{"compound": "Sr3TaGa2O9", "space_group": "P-3m1", "system": "neutral V_Ga, 30-atom cell", "method": "MS1", "density of states within about 0.4 eV of the Fermi level [states/eV per atom]": 0.685}
{"compound": "Pd5CuGa6", "space_group": "C2/m", "method": "HSE06", "density of states within about 0.4 eV of the Fermi level [states/eV per atom]": 0.250}
{"compound": "Pt2PdCu3", "space_group": "P4/mmm", "system": "neutral Cu vacancy (next to 4 Cu, 4 Pd and 4 Pt), 54-atom cell", "method": "PBEsol", "density of states within about 0.4 eV of the Fermi level [states/eV per atom]": 1.087}
{"compound": "SnSi3C", "space_group": "C2/m", "system": "neutral Si vacancy (next to 1 C), 30-atom cell", "method": "optB86b-vdW", "density of states within about 0.4 eV of the Fermi level [states/eV per atom]": 0.291}
{"compound": "Sc3Ru2Cu", "space_group": "P4/mmm", "system": "Ni_Ru, 25% Ni", "method": "optB88-vdW", "density of states within about 0.4 eV of the Fermi level [states/eV per atom]": 0.587}
{"compound": "CaAu", "space_group": "Cmcm", "method": "HSEsol", "density of states within about 0.4 eV of the Fermi level [states/eV per atom]": 0.423}
{"compound": "Ti2IrSi2", "space_group": "C2/m", "method": "r²SCAN+rVV10", "density of states within about 0.4 eV of the Fermi level [states/eV per atom]": 0.584}
{"compound": "Hf2V3Rh", "space_group": "R-3m", "method": "r²SCAN-L", "density of states within about 0.4 eV of the Fermi level [states/eV per atom]": 0.876}